ωB97X-D3(BJ) predicts that the gas-phase reaction between Nb(CH3)3Cl2 and SiH3 yielding Nb(CH3)3Cl and SiH3Cl by abstraction has a Nb-Cl distance (reacting bond in the first reactant) of 2.32 Å, a Nb-Cl Mayer bond order (reacting bond in the first reactant) of 1.15 and a Hirshfeld charge on the Nb in the first reactant of 0.79 e.
ωB97X-D3(BJ) predicts that the gas-phase ligand exchange NbCl5 + AlI3 → NbCl4I + AlClI2 has a Nb-Cl distance (reacting bond in the first reactant) of 2.30 Å, a Nb-Cl Mayer bond order (reacting bond in the first reactant) of 1.13, a Hirshfeld charge on the Nb in the first reactant of 0.74 e, a Al-I distance (reacting bond in the second reactant) of 2.43 Å, a Al-I Mayer bond order (reacting bond in the second reactant) of 1.29 and a Hirshfeld charge on the Al in the second reactant of 0.35 e.